Simulation summary

Formula & System & Functional & Remark & Result \\
\hline
free-standing (011)-oriented film of polar orthorhombic HfO$_2$ (Pmn21, 5 cation layers thick) & indexed on a 3.4 × 5.1 × 3.8 Å cell, with 4 H2O taken up on each face per 43 Å² cell, faces named by its polarization as cut & r2SCAN+rVV10 & not checked against measurements; the film left that phase as it relaxed, and what it became depends on the search & mean bond length of O bound to 3 cations (at the polarization's negative face) 2.11 Å; mean Bader charge of O bound to 3 cations (at the polarization's negative face) -1.32 e; mean bond length of O bound to 4 cations (at the polarization's negative face) 2.18 Å; mean Bader charge of O bound to 4 cations (at the polarization's negative face) -1.35 e; mean bond length of OH bound to 1 cation (at the polarization's negative face) 2.14 Å; mean Bader charge of OH bound to 1 cation (at the polarization's negative face) -0.69 e \\
free-standing slab model of the anatase (I41/amd) TiO$_2$ (001) surface containing 6 cation layers & 2×2 cell, with 6 HF taken up on each face per 57 Å² cell & r2SCAN+rVV10 & not checked against measurements & mean bond length of O bound to 3 cations (at the surface) 1.96 Å; mean Bader charge of O bound to 3 cations (at the surface) -1.17 e; mean bond length of OH bound to 1 cation (at the surface) 1.88 Å; mean Bader charge of OH bound to 1 cation (at the surface) -0.57 e; mean Bader charge of H2O bound to no cations (at the surface) 0.07 e; mean Bader charge of OH3 bound to no cations (at the surface) 0.76 e \\
free-standing (100) slab of polar orthorhombic (Pca21) Hf$_{0.5}$Zr$_{0.5}$O$_2$ with 6 cation layers & polar axis c, Hf and Zr in alternate planes, with 2 H2O taken up on each face per 26 Å² cell & r2SCAN+rVV10 & not checked against measurements & mean bond length of O bound to 3 cations (at the polarization's negative face) 2.13 Å; mean Bader charge of O bound to 3 cations (at the polarization's negative face) -1.33 e; mean bond length of OH bound to 1 cation (at the polarization's negative face) 2.15 Å; mean Bader charge of OH bound to 1 cation (at the polarization's negative face) -0.71 e; mean bond length of OH bound to 2 cations (at the polarization's negative face) 2.15 Å; mean Bader charge of OH bound to 2 cations (at the polarization's negative face) -0.68 e \\
free-standing wurtzite (P6_3mc) ZnO(0001) slab with 4 cation layers & 2×2 cell, with 1 × (O²⁻ added on the positive face and O²⁻ taken off on the negative face) per 36 Å² cell & r2SCAN+rVV10 & not checked against measurements & mean bond length of O bound to 3 cations (at the polarization's negative face) 1.87 Å; mean Bader charge of O bound to 3 cations (at the polarization's negative face) -1.20 e \\
unsupported (111) nanosheet of 5 cation layers taken from the cubic P$\bar{4}$3m polymorph of ZrO$_2$ & in-plane lattice relaxed, with areas as cut, bare, held to its symmetry & r2SCAN+rVV10 & not checked against measurements; keeps its phase only while its symmetry is held & mean bond length of O bound to 3 cations (at the face with the lower vacuum level) 2.19 Å; mean Bader charge of O bound to 3 cations (at the face with the lower vacuum level) -1.34 e; mean bond length of O bound to 4 cations (at the face with the lower vacuum level) 2.19 Å; mean Bader charge of O bound to 4 cations (at the face with the lower vacuum level) -1.35 e \\
free-standing Al$_2$O$_3$(100) (θ parent phase, C2/m, thickness of 6 cation layers) & indexed on a 11.8 × 2.9 × 5.6 Å cell, 2×1 cell, with 5 H2O taken up on each face per 33 Å² cell & r2SCAN+rVV10 & not checked against measurements; some molecules are loosely bound and turn easily; sensitive to the arrangement of H & mean bond length of O bound to 3 cations (at the face with the lower vacuum level) 1.88 Å; mean Bader charge of O bound to 3 cations (at the face with the lower vacuum level) -1.65 e; mean Bader charge of H2O bound to no cations (at the face with the lower vacuum level) 0.00 e; mean bond length of H2O bound to 1 cation (at the face with the lower vacuum level) 2.07 Å; mean Bader charge of H2O bound to 1 cation (at the face with the lower vacuum level) -0.03 e \\
a free-standing (-201) film of 6 cation layers cut from β (C2/m) Ga2O3 & indexed on a 12.2 × 3.0 × 5.8 Å cell, 2×1 cell, with 6 H2O taken up on each face per 45 Å² cell & r2SCAN+rVV10 & not checked against measurements & mean bond length of O bound to 3 cations (at the surface) 1.89 Å; mean Bader charge of O bound to 3 cations (at the surface) -1.30 e; mean bond length of OH bound to 1 cation (at the surface) 1.84 Å; mean Bader charge of OH bound to 1 cation (at the surface) -0.66 e; mean bond length of OH bound to 3 cations (at the surface) 2.03 Å; mean Bader charge of OH bound to 3 cations (at the surface) -0.65 e \\